DFT results

Task: estimate the HSE06 hybrid DFT result for Al on Si's site next to interstitial Co in diamond cubic Si in Fd-3m (charge 0, spin 1, about C3v symmetry, nucleus: Si with 4 Si at 2.34 to 2.39 Å and 1 Co at 2.47 Å, 2.47 Å from the atom with the most spin, mean of 3 alike) (remark: the isotropic part lacks core polarization).
Answer: isotropic ²⁹Si hyperfine parameter A_iso -5.62 MHz and ²⁹Si anisotropic HFCC A_aniso (A∥ = A_iso + 2A_aniso) 0.67 MHz